Computed values

When La3PdSn3 (C2/m) is calculated with r2SCAN, the lanthanum 5d density of states at the Fermi energy per eV per lanthanum atom is 0.89, the lanthanum 4f density of states at the Fermi energy per eV per lanthanum atom is 0.062, the palladium 4d density of states at the Fermi energy per eV per palladium atom is 0.19, the tin 5s density of states at the Fermi energy per eV per tin atom is 0.020 and the tin 5p density of states at the Fermi energy per eV per tin atom is 0.31.

When AuIn3PtSc3 (P-6, No. 174) is calculated with r2SCAN, the scandium 3d density of states at the Fermi energy per eV per scandium atom is 0.75, the platinum 5d density of states at the Fermi energy per eV per platinum atom is 0.14, the gold 5d density of states at the Fermi energy per eV per gold atom is 0.067, the indium 5s density of states at the Fermi energy per eV per indium atom is 0.047 and the indium 5p density of states at the Fermi energy per eV per indium atom is 0.35.

When Sb2ScY2Zr (Immm, No. 71) is calculated with r²SCAN+rVV10, the yttrium 4d density of states at the Fermi energy per eV per yttrium atom is 1.21, the scandium 3d density of states at the Fermi energy per eV per scandium atom is 0.96, the zirconium 4d density of states at the Fermi energy per eV per zirconium atom is 0.68, the antimony 5s density of states at the Fermi energy per eV per antimony atom is 0.006 and the antimony 5p density of states at the Fermi energy per eV per antimony atom is 0.060.

We ran r2SCAN on AlLa2Ru (Cm, No. 8) and found that its lanthanum 5d density of states at the Fermi energy per eV per lanthanum atom is 0.87, its lanthanum 4f density of states at the Fermi energy per eV per lanthanum atom is 0.074, its ruthenium 4d density of states at the Fermi energy per eV per ruthenium atom is 0.46 and its aluminum 3p density of states at the Fermi energy per eV per aluminum atom is 0.41.

When C2F3Sc4 (P-3m1, No. 164) is calculated with r²SCAN+rVV10, the scandium 3d density of states at the Fermi energy per eV per scandium atom is 0.58, the carbon 2p density of states at the Fermi energy per eV per carbon atom is 0.047 and the fluorine 2p density of states at the Fermi energy per eV per fluorine atom is 0.032.

When As3Bi2TeY6 (C2/m, No. 12) is calculated with r²SCAN+rVV10, the tellurium 5p density of states at the Fermi energy per eV per tellurium atom is 0.051.

We ran r2SCAN on white tin (tin) and found that its tin 5s density of states at the Fermi energy per eV per tin atom is 0.067 and its tin 5p density of states at the Fermi energy per eV per tin atom is 0.36.

We ran r²SCAN+rVV10 on La5RhS4 (I4/mmm, No. 139) and found that its lanthanum 5d density of states at the Fermi energy per eV per lanthanum atom is 0.85, its lanthanum 4f density of states at the Fermi energy per eV per lanthanum atom is 0.14, its rhodium 4d density of states at the Fermi energy per eV per rhodium atom is 0.24 and its sulfur 3p density of states at the Fermi energy per eV per sulfur atom is 0.057.

We ran r2SCAN on O39Sr20Ta8 (P1, No. 1) and found that its strontium 4d density of states at the Fermi energy per eV per strontium atom is 0.023, its tantalum 5d density of states at the Fermi energy per eV per tantalum atom is 0.43 and its oxygen 2p density of states at the Fermi energy per eV per oxygen atom is 0.013.

When Ca3PtZn3 (C2/m, No. 12) is calculated with r2SCAN, the calcium 3d density of states at the Fermi energy per eV per calcium atom is 0.54, the platinum 5d density of states at the Fermi energy per eV per platinum atom is 0.15 and the zinc 3d density of states at the Fermi energy per eV per zinc atom is 0.006.

We ran r2SCAN on HfNiP2 (P4/nmm, No. 129) and found that its hafnium 5d density of states at the Fermi energy per eV per hafnium atom is 0.21, its nickel 3d density of states at the Fermi energy per eV per nickel atom is 0.44 and its phosphorus 3p density of states at the Fermi energy per eV per phosphorus atom is 0.20.

We ran r2SCAN on AgBaPd2 (R-3m, No. 166) and found that its barium 5d density of states at the Fermi energy per eV per barium atom is 0.29, its palladium 4d density of states at the Fermi energy per eV per palladium atom is 0.17 and its silver 4d density of states at the Fermi energy per eV per silver atom is 0.048.

When B2LaPt8Sr (P6/mmm, No. 191) is calculated with r2SCAN, the strontium 4d density of states at the Fermi energy per eV per strontium atom is 0.11, the lanthanum 5d density of states at the Fermi energy per eV per lanthanum atom is 0.11, the lanthanum 4f density of states at the Fermi energy per eV per lanthanum atom is 0.025, the platinum 5d density of states at the Fermi energy per eV per platinum atom is 0.27 and the boron 2p density of states at the Fermi energy per eV per boron atom is 0.13.

We ran r2SCAN on FeIr2Rh (I4/mmm, No. 139) and found that its iron 3d density of states at the Fermi energy per eV per iron atom is 0.57, its rhodium 4d density of states at the Fermi energy per eV per rhodium atom is 0.58 and its iridium 5d density of states at the Fermi energy per eV per iridium atom is 0.74.

When FeInMn7Nb3 (P3m1, No. 156) is calculated with r2SCAN, the niobium 4d density of states at the Fermi energy per eV per niobium atom is 0.96, the manganese 3d density of states at the Fermi energy per eV per manganese atom is 0.67, the iron 3d density of states at the Fermi energy per eV per iron atom is 0.70, the indium 5s density of states at the Fermi energy per eV per indium atom is 0.028 and the indium 5p density of states at the Fermi energy per eV per indium atom is 0.25.

We ran r2SCAN on BiPd15Sn4 (P4/mmm, No. 123) and found that its palladium 4d density of states at the Fermi energy per eV per palladium atom is 0.13, its tin 5s density of states at the Fermi energy per eV per tin atom is 0.021, its tin 5p density of states at the Fermi energy per eV per tin atom is 0.17, its bismuth 6s density of states at the Fermi energy per eV per bismuth atom is 0.053 and its bismuth 6p density of states at the Fermi energy per eV per bismuth atom is 0.43.

When Ba6Pt3Bi (P21/m) is calculated with r2SCAN, the barium 5d density of states at the Fermi energy per eV per barium atom is 0.51, the platinum 5d density of states at the Fermi energy per eV per platinum atom is 0.044, the bismuth 6s density of states at the Fermi energy per eV per bismuth atom is 0.022 and the bismuth 6p density of states at the Fermi energy per eV per bismuth atom is 0.20.

We ran r2SCAN on CrMn2Ru3 (C2/c, No. 15) and found that its chromium 3d density of states at the Fermi energy per eV per chromium atom is 0.81, its manganese 3d density of states at the Fermi energy per eV per manganese atom is 0.60 and its ruthenium 4d density of states at the Fermi energy per eV per ruthenium atom is 1.08.

We ran r2SCAN on BaN3Ru (Cmcm, No. 63) and found that its barium 5d density of states at the Fermi energy per eV per barium atom is 0.14, its ruthenium 4d density of states at the Fermi energy per eV per ruthenium atom is 0.62 and its nitrogen 2p density of states at the Fermi energy per eV per nitrogen atom is 0.21.

We ran r²SCAN+U on Sr4AmTi5O15 (C2/m) and found that its strontium 4d density of states at the Fermi energy per eV per strontium atom is 0.015, its americium 6d density of states at the Fermi energy per eV per americium atom is 0.025, its americium 5f density of states at the Fermi energy per eV per americium atom is 2.13, its titanium 3d density of states at the Fermi energy per eV per titanium atom is 0.39 and its oxygen 2p density of states at the Fermi energy per eV per oxygen atom is 0.012.

When Hf6NbSn2 (P-62m, No. 189) is calculated with r2SCAN, the hafnium 5d density of states at the Fermi energy per eV per hafnium atom is 0.59, the niobium 4d density of states at the Fermi energy per eV per niobium atom is 0.36, the tin 5s density of states at the Fermi energy per eV per tin atom is 0.008 and the tin 5p density of states at the Fermi energy per eV per tin atom is 0.14.

When Y2PdSi3 (P6/mmm) is calculated with r2SCAN, the yttrium 4d density of states at the Fermi energy per eV per yttrium atom is 0.62, the palladium 4d density of states at the Fermi energy per eV per palladium atom is 0.16 and the silicon 3p density of states at the Fermi energy per eV per silicon atom is 0.14.

We ran r2SCAN on B12GdRa (P4/mmm, No. 123) and found that its radium 6d density of states at the Fermi energy per eV per radium atom is 0.099, its gadolinium 5d density of states at the Fermi energy per eV per gadolinium atom is 0.37, its gadolinium 4f density of states at the Fermi energy per eV per gadolinium atom is 0.19 and its boron 2p density of states at the Fermi energy per eV per boron atom is 0.042.

When BiMgO3 (Pnma) is calculated with r2SCAN, the bismuth 6s density of states at the Fermi energy per eV per bismuth atom is 0.29, the bismuth 6p density of states at the Fermi energy per eV per bismuth atom is 0.032 and the oxygen 2p density of states at the Fermi energy per eV per oxygen atom is 0.29.

When Cu4Mg2Y (I4/mmm, No. 139) is calculated with r2SCAN, the yttrium 4d density of states at the Fermi energy per eV per yttrium atom is 1.20 and the copper 3d density of states at the Fermi energy per eV per copper atom is 0.085.

When Ca3Au2Al9 (Immm) is calculated with r2SCAN, the calcium 3d density of states at the Fermi energy per eV per calcium atom is 0.43, the gold 5d density of states at the Fermi energy per eV per gold atom is 0.074 and the aluminum 3p density of states at the Fermi energy per eV per aluminum atom is 0.26.

We ran r2SCAN on Ga6Sc2Zr (P6/mmm, No. 191) and found that its scandium 3d density of states at the Fermi energy per eV per scandium atom is 0.54, its zirconium 4d density of states at the Fermi energy per eV per zirconium atom is 0.59, its gallium 4s density of states at the Fermi energy per eV per gallium atom is 0.032 and its gallium 4p density of states at the Fermi energy per eV per gallium atom is 0.13.

When Mg2TiPd9 (P4/mmm) is calculated with r2SCAN, the titanium 3d density of states at the Fermi energy per eV per titanium atom is 0.85 and the palladium 4d density of states at the Fermi energy per eV per palladium atom is 0.82.

We ran r2SCAN on Ag5Al5Y2 (Pmmm, No. 47) and found that its yttrium 4d density of states at the Fermi energy per eV per yttrium atom is 0.62, its silver 4d density of states at the Fermi energy per eV per silver atom is 0.047 and its aluminum 3p density of states at the Fermi energy per eV per aluminum atom is 0.26.

We ran r2SCAN on PdZnZr4 (P4/mmm, No. 123) and found that its zirconium 4d density of states at the Fermi energy per eV per zirconium atom is 0.70, its palladium 4d density of states at the Fermi energy per eV per palladium atom is 0.20 and its zinc 3d density of states at the Fermi energy per eV per zinc atom is 0.012.

When As3La2NiPt4 (P-4m2, No. 115) is calculated with r2SCAN, the lanthanum 5d density of states at the Fermi energy per eV per lanthanum atom is 0.54, the lanthanum 4f density of states at the Fermi energy per eV per lanthanum atom is 0.096, the nickel 3d density of states at the Fermi energy per eV per nickel atom is 1.63, the platinum 5d density of states at the Fermi energy per eV per platinum atom is 0.44, the arsenic 4s density of states at the Fermi energy per eV per arsenic atom is 0.037 and the arsenic 4p density of states at the Fermi energy per eV per arsenic atom is 0.35.

We ran r2SCAN on Mo3Pd2Rh3 (Immm, No. 71) and found that its molybdenum 4d density of states at the Fermi energy per eV per molybdenum atom is 1.04, its rhodium 4d density of states at the Fermi energy per eV per rhodium atom is 0.67 and its palladium 4d density of states at the Fermi energy per eV per palladium atom is 0.44.